compound & space group & system & method & net Bader charge on Al in the ground state [e] & Δq$_{Bader}$(Al) relative to the pristine bulk [e] \\
\hline
alpha-alumina & R-3c, No. 167 & hydrogen–hydrogen defect pair ($\mathrm{H_{i}}$–$\mathrm{H_{i}}$), charge 0, atom: Al with 6 O at 1.90 to 1.96 Å, 2.0 Å from the defect & DFT-r2SCAN & 2.52 & 0.01 \\